{"formula": "Pd2CuKF8", "sg": "P-1, no. 2", "xc": "r2SCAN", "volume [Å³/atom]": 14.5}
{"formula": "LaCo2B2N", "sg": "I4/mmm", "xc": "r2SCAN", "shear modulus [GPa]": 90.0, "Young's modulus [GPa]": 236, "Poisson ratio": 0.31, "density [g/cm³]": 7.34, "hydrostatic bulk modulus [GPa]": 205, "universal anisotropy index": 0.45}
{"formula": "AgP10", "sg": "P-1", "xc": "r²SCAN+rVV10", "formation energy [eV/atom]": -0.01}
{"formula": "Sn4AlLa2Li3", "sg": "P-4m2, no. 115", "xc": "r2SCAN", "volume [Å³/atom]": 23.4}
{"formula": "Ba2CaTc2N6", "sg": "C2/m", "xc": "r²SCAN shifted to the HSE06 gap", "refractive index at long wavelengths": 2.40, "electronic permittivity": 5.78, "refractive index at 589 nm": 2.56, "birefringence at long wavelengths": 0.373, "birefringence at 589 nm": 0.430, "Abbe number": 11}
{"formula": "ZnAu6Pd5", "sg": "Immm, no. 71", "xc": "r2SCAN", "mean Bader basin volume (Pd) [Å³]": 15.3, "mean Bader basin volume (Au) [Å³]": 17.5, "mean Bader basin volume (Zn) [Å³]": 11.2}
{"formula": "Sr2Bi2O5", "sg": "P21/c", "xc": "HSE06", "calculated least direct gap [eV]": 3.17, "calculated band gap with spin-orbit coupling [eV]": 2.94, "calculated least direct gap with spin-orbit coupling [eV]": 2.99}
{"formula": "GaCuSr", "sg": "P213, no. 198", "xc": "r2SCAN", "mean Bader basin volume (Sr) [Å³]": 21.3, "mean Bader basin volume (Cu) [Å³]": 23.2, "mean Bader basin volume (Ga) [Å³]": 26.3}